Simulation summary

formula & symmetry & system & theory & remark & result \\
\hline
YTeBr & No. 59 & two-dimensional crystal, 1L nanosheet & HSE06+D3 & - & mean NN distance 2.890 angstrom; height difference Δz between the highest and lowest atoms 6.143 angstrom; unit-cell edge length a 4.221 angstrom; b-axis lattice constant 6.084 angstrom \\
La$_6$PSb$_5$ & No. 12 & - & GGA-PBEsol & - & average DOS within approximately ±0.4 eV of the Fermi level 0.225 states/eV per atom; G$_H$ 32.59 GPa; modulus of elasticity (Hill average) 82.71 GPa; Voigt-Reuss-Hill Poisson ratio ν$_{VRH}$ 0.269; aggregate compressional wave velocity V$_P$ 4.046 km/s; S-wave velocity of the polycrystalline material 2.274 km/s \\
HgIr$_3$La$_2$ & No. 166 & - & OFR2 & doubtful: it includes the strain energy of another functional's geometry & E$_{form}$ -0.5 eV atom⁻¹ \\
EuMgAl3 & F222 & - & HSE & - & calculated energy band gap 0.0 eV \\